DFT results

Cl substituting for Ni at the coincidence interface of Si-terminated NiSi2(111) with Ta-terminated WC-type TaN(0001), one solute atom per 0.88 nm², matched at 7:12 surface cells, rotated by 10.9°, TaN strained by -1% and -1% by DFT-r2SCAN (remark: not checked against measurements; an idealized interface, with no sites tried inside the TaN; the host has moments that may be an artifact; the conductor would break within itself first) → free-surface segregation energy from a substitutional site in bulk NiSi2 (negative if bound) (solute on the TaN fracture surface) -7.05 eV
Cu substitution for Si at the Si-terminated NiSi₂(111) ∥ Ti-terminated TiN(111) CSL interface, 1 solute per 0.88 nm², 7:12 surface unit cell match, twist angle 10.9°, TiN strain -2.8% and -2.8% by DFT-r2SCAN (remark: not checked against measurements; an idealized interface, with no sites tried inside the TiN; the conductor would break within itself first) → free-surface segregation energy from a substitutional site in bulk NiSi2 (negative if bound) (solute on the NiSi2 fracture surface) 0.60 eV
S substituting for Ni at the coincidence interface of Si-terminated NiSi2(111) with Si-terminated 3C-SiC(111), one solute atom per 1.13 nm², matched at 9:13 surface cells, rotated by 13.9°, SiC strained by 2.9% and 2.9% by DFT-r2SCAN (remark: not checked against measurements; an idealized interface, with no sites tried inside the SiC; the conductor would break within itself first; includes a transfer of charge that parted faces wouldn't have) → free-surface segregation energy from a substitutional site in bulk NiSi2 (negative if bound) (solute on the SiC fracture surface) -4.33 eV